Computed values

diffusion of the pair of substitutional As and a vacancy on Si sites along the Σ5 (001) twist grain boundary in diamond-cubic Si, charge state 0 by DFT-HSE06 (remark: not checked against measurements) -> energy of the segregated defect minus that of the same defect in bulk Si -2.15 eV